{"compound": "surface of F–Si–NH–Si(O)(O)–NH2 dimers strained by −1%", "method": "VASP (PBE, initial state)", "Si 2p shift of the left atom [eV]": 0.96, "Si 2p shift of the right atom [eV]": 1.23}
{"compound": "H3C-Si-CH2-Si-CH3 dimer configuration (strain ε = +0.5%)", "method": "VASP (PBE, half hole)", "Si 2p shift of the left atom [eV]": 0.49, "Si 2p shift of the right atom [eV]": 0.49}